DFT results

Task: estimate the HSE06 on r2SCAN geometries result for a Ga atom (bonded to 4 O; 3.34 Å from the defect) at interstitial H (charge -1; as H on metal; nearest metals In at 1.9 Å, In at 2.0 Å, Ga at 3.2 Å, Ga at 3.3 Å and Ga at 3.4 Å) in non-crystalline InGaZnO4 (remark: such values missed their lab check; a learned potential made the glass; usually not the lowest form at this charge; includes a lasting rearrangement of the glass).
Answer: NQCC C_Q for Ga-71 21.2 MHz